First-principles data

| crystal | symmetry | system | functional | result |
|---|---|---|---|---|
| La$_2$SbSe | Fd$\bar{3}$m, no. 227 | biaxially strained by +2.4% in the (001) plane | PET-MAD-S 1.6 (machine-learned potential) | strain energy per atom 16.25 meV per atom; average in-plane stress (tensile positive) 3.248 GPa |
| C$_{12}$H$_8$O$_4$S$_4$ | C222$_1$, no. 20 | (001) biaxial strain, ε$_∥$ = +2.4%, ε$_⊥$ = 0 | r²SCAN+D3(BJ) | strain energy per atom 1.928 meV per atom; average in-plane stress (tensile positive) 0.991 GPa |
| L12 Pt$_3$Ti | - | uniaxial strain ∥ [110]: -1% | PET-OMAD-S (machine-learned potential) | strain energy per atom 1.501 meV per atom; longitudinal stress in uniaxial tension (+) or compression (−) -3.339 GPa |
| Sc$_6$AsN$_5$ | P31m, no. 157 | biaxially strained by +0.5% in the (0001) plane | SOGGA | strain energy per atom 0.165 meV per atom; average in-plane stress (tensile positive) 0.292 GPa |
| AlAsSSe$_3$ | P1, no. 1 | uniaxial strain ∥ [010]: +1.6% | PET-MAD-S 1.6 (machine-learned potential) | strain energy per atom 0.428 meV per atom; longitudinal stress in uniaxial tension (+) or compression (−) 0.326 GPa |
| Al$_3$B$_4$N$_7$ | R3m, no. 160 | uniaxial strain ∥ [11$\bar{2}$0]: +1% | PET-MAD-S 1.6 (machine-learned potential) | strain energy per atom 0.990 meV per atom; longitudinal stress in uniaxial tension (+) or compression (−) 4.021 GPa |
| HfMnCu$_2$S$_4$ | I$\bar{4}$2m, no. 121 | biaxially strained by -1% in the (010) plane | PET-OMat-S (machine-learned potential) | strain energy per atom 1.328 meV per atom; average in-plane stress (tensile positive) -1.045 GPa |
| Zn$_5$MgS$_3$Te$_3$ | P3m1, no. 156 | uniaxial strain ∥ [11$\bar{2}$0]: -0.75% | PET-OMAD-S+D3(BJ) (machine-learned potential) | strain energy per atom 0.281 meV per atom; longitudinal stress in uniaxial tension (+) or compression (−) -0.513 GPa |
| Ag$_2$CaLi$_2$P$_2$ | R$\bar{3}$m, no. 166 | (10$\bar{1}$0) biaxial strain, ε$_∥$ = -2.4%, ε$_⊥$ = 0 | PET-MAD-S 1.6 (machine-learned potential) | strain energy per atom 8.886 meV per atom; average in-plane stress (tensile positive) -3.562 GPa |
| Ge$_2$ZrF$_8$ | C2/m, no. 12 | uniaxial [010] strain of +1%, laterally clamped | r²SCAN+rVV10 | strain energy per atom 0.211 meV per atom; longitudinal stress in uniaxial tension (+) or compression (−) 1.222 GPa |
| SrHg2InBi | C2/m | +2% biaxial strain in the (010) plane, other dimensions held | BEEF-vdW | strain energy per atom 4.258 meV per atom; average in-plane stress (tensile positive) 1.025 GPa |
| SnInMgSb | P4mm, no. 99 | uniaxial strain ∥ [001]: +0.75% | r²SCAN | strain energy per atom 0.073 meV per atom; longitudinal stress in uniaxial tension (+) or compression (−) -0.072 GPa |
| TlSe-type GaInSe$_2$ | I4/mcm, no. 140 | biaxially strained by +1.2% in the (001) plane | r²SCAN | strain energy per atom 1.313 meV per atom; average in-plane stress (tensile positive) 0.663 GPa |
| NbYPb$_2$O$_6$ | C2/m, no. 12 | biaxially strained by +0.8% in the (001) plane | PET-OMat-S (machine-learned potential) | strain energy per atom 1.067 meV per atom; average in-plane stress (tensile positive) 1.447 GPa |
| C$_2$H$_2$N$_4$O$_{12}$ | P2$_1$/c, no. 14 | (010) biaxial strain, ε$_∥$ = +2.4%, ε$_⊥$ = 0 | rVV10 | strain energy per atom 1.049 meV per atom; average in-plane stress (tensile positive) 0.574 GPa |
| zinc tin antimonide (ZnSnSb$_2$) | I$\bar{4}$2d, no. 122 | uniaxial strain ∥ [100]: +3% | PET-OMat-S (machine-learned potential) | strain energy per atom 3.185 meV per atom; longitudinal stress in uniaxial tension (+) or compression (−) 1.075 GPa |
| metacinnabar (mercury sulfide) | - | uniaxial strain ∥ [111]: -3.6% | WC | strain energy per atom 6.447 meV per atom; longitudinal stress in uniaxial tension (+) or compression (−) -2.141 GPa |
| AlTi$_4$N$_3$ MAX phase | - | biaxially strained by +3% in the (10$\bar{1}$0) plane | MACE-MPA-0 (machine-learned potential) | strain energy per atom 26.41 meV per atom; average in-plane stress (tensile positive) 11.64 GPa |
| Ti$_6$O | P$\bar{3}$1m, no. 162 | uniaxial [0001] strain of +2%, laterally clamped | GFN1-xTB (tight binding) | strain energy per atom 5.983 meV per atom; longitudinal stress in uniaxial tension (+) or compression (−) 4.647 GPa |
| CrB-type molybdenum monoboride | - | uniaxial strain ∥ [010]: +1.6% | HSE | strain energy per atom 3.568 meV per atom; longitudinal stress in uniaxial tension (+) or compression (−) 7.127 GPa |
| Hf$_2$Ge | I4/mcm, no. 140 | uniaxial [001] strain of +1.5%, laterally clamped | GGA-PBEsol | strain energy per atom 3.467 meV per atom; longitudinal stress in uniaxial tension (+) or compression (−) 3.902 GPa |
| GdTe2 | P4/nmm | -1% uniaxial strain along [001] | PET-OMat-S (machine-learned potential) | strain energy per atom 0.725 meV per atom; longitudinal stress in uniaxial tension (+) or compression (−) -0.790 GPa |
| Cd7ZnSeTe7 | R3m | +2% biaxial strain in the (0001) plane, other dimensions held | r²SCAN | strain energy per atom 7.062 meV per atom; average in-plane stress (tensile positive) 1.793 GPa |
| AuPt$_2$Sr$_6$ | P$\bar{3}$1m, no. 162 | biaxially strained by -1.2% in the (0001) plane | r²SCAN | strain energy per atom 1.798 meV per atom; average in-plane stress (tensile positive) -0.604 GPa |